DFT results

Q: What does HSE06 (relaxed in HSE06) give for oxygen vacancy in amorphous indium–tin oxide (In:Sn atomic ratio 5:1) (mean over sites) (remark: a learned potential made the glass; not checked against measurements; the RPA puts such levels lower in energy; some of its traps are shallow in r2SCAN, and may ionise in a larger cell; leaves out sites that trap nothing; at some sites another trap is over 1 eV lower)?
A: The transition level (0/+2) below E_c is -0.73 eV and the thermodynamic transition level ε(+2/0) measured downwards from the CBM, after any downhill hop in each charge state is -0.97 eV.

Task: estimate the HSE06 hybrid DFT result for ruthenium substituting for germanium (RuGe) in quartz-type GeO₂ (remark: less sure for a partly filled d or f shell; the host's gap may be too narrow).
Answer: acceptor level (-1/0) below E_c 0.81 eV

Q: What does r2SCAN meta-GGA give for O_i in amorphous InGaZnO₄ with a low mass density of 5.53 g/cm³ (at a site where it rests at charge 0 as a peroxide ion, with O bonded to In at 2.29 Å, In at 2.29 Å, and O bonded to In at 2.12 Å, In at 2.22 Å, In at 2.31 Å) (remark: a learned potential made the glass; not checked against measurements, and a related check on crystals missed; a single hole may be bound too weakly; one site in one model; a lower form exists)?
A: The double acceptor level (-2/-1) below E_c is 1.06 eV and the double acceptor level (-2/-1) above E_v is 0.18 eV.

Q: What does HSE06 hybrid DFT give for oxygen vacancy in amorphous indium–tungsten oxide (In:W atomic ratio 5:1) (mean over 5 sites with 3 In around the O site) (remark: a learned potential made the glass; not checked against measurements; the RPA puts such levels lower in energy; single trapped electrons weren't searched, and may be lower in hybrids; leaves out sites that trap nothing; at some sites another trap is over 1 eV lower)?
A: The thermodynamic transition level ε(+2/0) measured downwards from the CBM, after any downhill hop in each charge state is 0.07 eV and the +2/0 transition level below the conduction band, with both charges kept at one site is 0.60 eV.

Q: What does r2SCAN meta-GGA give for the F-for-O substitution in amorphous In-Ga oxide with 1 In to every 1 Ga (at an O site originally bonded to Ga at 1.88 Å, Ga at 1.90 Å, In at 2.18 Å) (remark: a learned potential made the glass; not checked against measurements; one site in one model; one of its charges may have a lower form; a lower form exists; may include the glass's own relaxation; it settled at another place or with other bonds)?
A: The transition level (-1/+1) below E_c is -1.04 eV.

Task: estimate the HISS result for interstitial H in amorphous Sn-Zn oxide (Sn:Zn = 1:2) (154-atom sample no. 2) (remark: a learned potential made the glass; not checked against measurements; corrected for the glass's own relaxation).
Answer: +1/-1 charge-state transition level measured downward from the CBM (each charge at its preferred site, non-hydride configurations excluded at -1) -0.46 eV and energy of the conduction band minimum relative to the (+1/-1) transition level, between each charge state's most favourable site -0.14 eV

Task: estimate the HSE06 hybrid DFT result for an O vacancy in amorphous In-Ga oxide (In:Ga = 1:2) (180-atom sample no. 4) (remark: a learned potential made the glass; not checked against measurements; the RPA puts such levels lower in energy).
Answer: energy of the conduction band minimum relative to the (+2/0) transition level, between each charge state's most favourable site -0.27 eV

Task: estimate the DD-PBE0 result for interstitial H in amorphous In-Ge-O with an In/Ge atomic ratio of 5/1 (155-atom sample no. 6) (remark: a learned potential made the glass; not checked against measurements).
Answer: +1/-1 charge-state transition level measured downward from the CBM (each charge at its preferred site, non-hydride configurations excluded at -1) -0.93 eV and energy of the conduction band minimum relative to the (+1/-1) transition level, between each charge state's most favourable site -0.75 eV

Task: estimate the HISS result for vacant O site in amorphous SnO₂ (mean over sites) (remark: a learned potential made the glass; not checked against measurements; some of its traps are shallow in r2SCAN, and may ionise in a larger cell; at some sites another trap is over 1 eV lower).
Answer: transition level (0/+2) below E_c -0.48 eV, thermodynamic transition level ε(+2/0) measured downwards from the CBM, after any downhill hop in each charge state -0.57 eV and +2/0 transition level below the conduction band, with both charges kept at one site -0.12 eV

Q: What does DD-RSH-CAM give for platinum substituting for germanium (PtGe) in GeSi₃ (P-4m2) (an ordered alloy) (remark: spin-orbit coupling matters here, and is left out; less sure for a partly filled d or f shell; a charge may not be stable; this method missed its lab check)?
A: The acceptor level (-1/0) below E_c is 0.01 eV.

Task: estimate the HSE06 hybrid DFT result for interstitial Mg in WO3 (P21/c) (remark: a lower state may be missing; a less sure level; the host's gap is unsure; this method missed its lab check).
Answer: double donor level (+1/+2) below E_c 0.16 eV

Task: estimate the HISS result for a single O₂ molecule in an interstitial position in amorphous 1:5 In-Ga oxide (at a site beside a void where it rests at charge 0 as a triplet O2 molecule, with O bonded to no metal, and O bonded to no metal) (remark: a learned potential made the glass; not checked against measurements, and a related check on crystals missed; one site in one model).
Answer: transition level (-2/0) below E_c 1.06 eV, acceptor level (-1/0) below E_c 0.93 eV and double acceptor level (-2/-1) below E_c 1.20 eV